DFT results

Ca$_{2}$In$_{2}$As$_{2}$Te (P6$_{3}$/mmc)
functional: r²SCAN+rVV10
formation enthalpy: -1.08 eV/atom

Mn$_{6}$Fe$_{2}$NbN$_{9}$ (C2/m)
functional: DFT-r2SCAN
formation enthalpy: -0.50 eV/atom